{"formula": "solid Ga(iPr-guan)2Cl", "case": "molecular crystal, space group P21/c, 4 formula units per primitive cell, hypothetical packing copied from the Al analogue", "xc": "rev-vdW-DF2", "mean Ga–Cl bond distance [Å]": 2.269, "mean Ga–N bond distance [Å]": 2.042, "closest approach of chlorine and hydrogen atoms in different molecules [Å]": 2.55, "nearest H–H distance between neighbouring molecules [Å]": 2.17, "closest approach of carbon and hydrogen atoms in different molecules [Å]": 2.81, "closest approach of gallium and carbon atoms in different molecules [Å]": 4.30}